cubic TaNiGa [F$\bar{4}$3m] / DFT (r2SCAN) / density 11.07 g/cm³ / energy above competing phases -3 meV/atom
rhombohedral MgAl$_{2}$Se$_{4}$ [R$\bar{3}$m] / HSEsol / calculated least direct gap 2.05 eV / density 3.89 g/cm³ / energy above competing phases 31 meV/atom
orthorhombic Ba$_{2}$MgTe$_{3}$ [Pnma] / DFT (r2SCAN) / net magnetic moment 0.00 μB per atom
cubic AgCd$_{4}$P$_{11}$ [F$\bar{4}$3m] / DFT (r2SCAN) / formation energy -0.04 eV per atom
B2 LaMg [Pm-3m], (210) surface / DFT (r2SCAN) / surface energy 0.91 J/m²
triclinic InGaSe$_{3}$S$_{2}$ [P1] / r2SCAN+rVV10 / calculated least direct gap 1.93 eV
cubic NaTiO$_{2}$ [Fd$\bar{3}$m] / DFT (r2SCAN) / volume 10.6 Å³ per atom
CaTaNbO6 [P3] / r2SCANh / calculated least direct gap 5.36 eV / calculated band gap with spin-orbit coupling 5.35 eV / density 5.71 g/cm³ / energy above competing phases 44 meV/atom
rhombohedral Cs$_{2}$Ni$_{3}$HfTe$_{6}$ [R$\bar{3}$m] / DFT (r2SCAN) / volume 32.5 Å³ per atom
orthorhombic CuFe$_{2}$P$_{2}$N$_{5}$ [Cmc2$_{1}$] / hybrid DFT (HSE06) / calculated least direct gap 3.30 eV
hexagonal palladium silicide (Pd$_{2}$Si) [P$\bar{6}$2m] / DFT (PBEsol) / formation energy -0.76 eV per atom [experiment: formation enthalpy -240 kJ/mol (298 K)]
LaAlTeO6 [P312], temperature: 300 / Boltzmann equation in r2SCAN / mean lattice thermal conductivity at 300 K by the Boltzmann equation in r2SCAN 8.30 W/(m K) / lattice thermal conductivity in its worst direction at 300 K by the Boltzmann equation in r2SCAN 7.25 W/(m K) / ratio of the best direction's lattice thermal conductivity to the worst's at 300 K by the Boltzmann equation in r2SCAN 1.22 / mean width of the phonons, as a share of their frequency, at 300 K by the Boltzmann equation in r2SCAN 1.13 % / share of the lattice thermal conductivity that is tunnelling between modes at 300 K by the Boltzmann equation in r2SCAN 2.22 %
tetragonal Zr$_{2}$Nb$_{3}$In [P4/mmm] / DFT (r2SCAN) / logarithmic mean energy of the phonons that couple in r2SCAN 11.7 meV / London penetration depth without defects in r2SCAN 57 nm / coherence length without defects in r2SCAN 22 nm / spread of the superconducting gap over the Fermi surface in r2SCAN 33 % / product of λ and the phonons' mean square energy in r2SCAN 254 meV²
FeCo3B4 [Pmn21] / DFT (r2SCAN) / bulk modulus 294 GPa
monoclinic scandium oxyiodide (ScOI) [C2/m] / hybrid DFT (HSE06) / calculated least direct gap 3.31 eV
Zr2BeBN [P-6m2] / DFT (r2SCAN) / density 5.99 g/cm³ / energy above competing phases 245 meV/atom / cohesive energy 6.19 eV/atom / states at Fermi level 0.31 per eV per atom